r²SCAN gives the Er_Si defect in 4H-carborundum (4H polytype, quasi-cubic Si site, q = +1, spin moment 2 μ_B) (remark: rough, as its electronic state depends on the k-points; sensitive to a small gap between the defect's levels) an on-site force constant of Er (softest direction) of 15.6 eV/Å², an on-site force constant of Er (intermediate direction) of 18.0 eV/Å² and an on-site force constant of Er (stiffest direction) of 20.2 eV/Å².